Computed values

Within PBEsol, a (11-20)-oriented Zn2SSe surface (space group R3m, No. 160) (t_film = 3.9 Å) is found to have a surface energy of 0.37 J/m2.

TiAlO3 (space group R3c) was studied in PBEsol, where its elastic constant C13 equals 131.9 GPa, its elastic constant C33 equals 324.4 GPa, its elastic constant C44 equals 87.13 GPa and its largest spin moment on one atom equals 0.679 μB.

Ga substituting for Si (site 1 of 4) in SiO2 (space group P1) (1 in 8) was studied in HSE06@PBE, where its theoretical widest gap near the Fermi level equals 6.238 eV, its theoretical gap between filled and empty levels equals 0.558 eV, its net spin moment of the cell equals 1 μB and its largest spin moment on one atom equals 0.155 μB. Experiment gives undoped SiO2 (amorphous, fused silica) a band gap of 9.0 eV (298 K).

Within PW91, the (100) surface of Ga3As2Sb (space group C2) (18.5 Å film) is found to have an ionization potential of 4.63 eV.

Within r²SCAN, a neutral Sb vacancy (site 3 of 7) in Ga4Al3Sb7 (space group R3m) (42-atom cell) is found to have a theoretical gap between filled and empty levels of 0.000 eV.

Al2In3GaN6 (space group Cm, No. 8) was studied in PBEsol, where its electron effective mass equals 0.14 m_e.

Within HSE06, AlInGa2Sb3As (space group Pm) (remark: doubtful: it includes the strain energy of another functional's geometry) is found to have an energy of mixing from AlInGa2Sb4 and AlInGa2As4 in the Pm structure of 32.28 meV/atom.

Within HSE06@PBE, an ultrathin sheet of PtSTe is found to have a theoretical band gap of 1.39 eV.